When monoclinic CuAsP in No. 14 is calculated with DFT-HSE06, the calculated band gap is 1.23 eV.
When PdPb in P63/mmc is calculated with DFT-PBEsol, the net moment is 0.00 μB per atom.
We ran r²SCAN+U, of the electrons alone, at long wavelengths on hexagonal LCO in No. 194 and found that its birefringence is 0.548 and its refractive index is 2.281.
We ran r²SCAN+rVV10 on LiBeP in P4/nmm and found that its density is 2.00 g/cm³, its energy above competing phases is -129 meV/atom and its cohesive energy is 3.69 eV/atom. Measurements on it find a density of 1.98 g/cm³ (anti-PbFCl type).
When rhombohedral NaZn$_4$SnAs$_2$ in No. 166 is calculated with DFT-r2SCAN, the density is 5.41 g/cm³, the energy above competing phases is 52 meV/atom, the cohesive energy is 2.23 eV/atom and the states at Fermi level is 0.11 per eV per atom.
We ran r²SCAN+rVV10 on hexagonal lanthanum bromide and found that its energy of formation is -2.30 eV per atom. In the lab, it shows a formation enthalpy of -2.371 eV/atom.
When HgBF4 in C2/m is calculated with r²SCAN, on the structure from HSE06, the electronic permittivity in r2SCAN is 2.39.
We ran DFT-r2SCAN on hexagonal IrAl$_3$ in No. 194 and found that its density is 7.42 g/cm³, its energy above competing phases is -15 meV/atom, its cohesive energy is 5.22 eV/atom and its states at Fermi level is 0.22 per eV per atom.